1. ZnEt2 adsorbed on GaN(10-10), with one OH on each top Ga and one H on each top N, molecularly adsorbed at 1.01 per nm²: HSE06-D3//r2SCAN+rVV10 (remark: not checked against measurements) adsorption energy, negative when adsorption is favourable -0.99 eV
2. OH adsorbed on hydroxylated tetragonal SrTiO3(001), SrO-ended, with 3.3 OH that bridge two Sr and 3.3 lattice OH per nm², molecularly adsorbed at 0.83 per nm²: rev-vdW-DF2//r2SCAN+rVV10 (remark: not checked against measurements; the real surface's reconstruction is left out; the surface is metastable, as it has a lower form) adsorption energy, negative when adsorption is favourable -1.67 eV